Simulation summary

the bcc W Σ7(321)[-111] symmetric tilt GB with Co solute (substitutional solute on the W site, 1.06 atoms nm⁻²) was studied in DFT-r2SCAN, where its nearest-neighbor Co-W distance (shortest) equals 2.49 Å, its net Bader charge of the Co solute atom equals -0.41 e and its GB expansion along the plane normal, referenced to the clean GB equals -0.06 Å.